Calculated properties

Task: estimate the DFT-r2SCAN result for SnIr6La12 (space group #204).
Answer: electric field gradient (EFG) V_zz at iridium nuclei 29.7 ×10²¹ V/m² and electric field gradient asymmetry η at the iridium nucleus 0.53

Task: estimate the DFT-r2SCAN result for RuRb2F8 (space group #12).
Answer: magnetic moment 0.09 μB/atom

Q: What does r2SCAN with HSE06 band edges give for V_Hf in o-hafnium dioxide (space group #29)?
A: The transition level ε(−1/−3) measured from the VBM is 1.73 eV and the transition level ε(−1/−3) measured down from the CBM is 4.35 eV.

Task: estimate the r2SCAN+rVV10 result for ordered ZnTe0.8S0.2 (space group #44).
Answer: phonon free energy at 200 K -3 meV atom⁻¹

Q: What does r2SCAN with HSE06 band edges give for La on Ba's site in Ba2Bi2O5 (space group P21/c) (in the growth that favours it most)?
A: The defect formation enthalpy with the Fermi energy at midgap is 0.25 eV.

Q: What does HSE06 + SOC give for InAs0.6875Sb0.3125/In0.0625Al0.9375Sb on GaSb(001)?
A: The hole barrier from InAs0.6875Sb0.3125 into In0.0625Al0.9375Sb is 0.085 eV and the calculated bandgap of InAs0.6875Sb0.3125 is 0.097 eV.

Task: estimate the DFT-r2SCAN result for VCr4KSe8 (space group #2).
Answer: Se 4p PDOS per atom integrated over occupied states 4.7 and centroid of the occupied Se 4p PDOS (E_VBM = 0) -3.12 eV

Task: estimate the HSE06 + SOC result for hole-type charge carriers in ordered WSe0.5S1.5 (space group #187).
Answer: (PF/τ)_max (300 K) 2.1 ×10¹⁰ W/(m K² s), (PF/τ)_max (600 K) 6.7 ×10¹⁰ W/(m K² s) and (PF/τ)_max (900 K) 15 ×10¹⁰ W/(m K² s)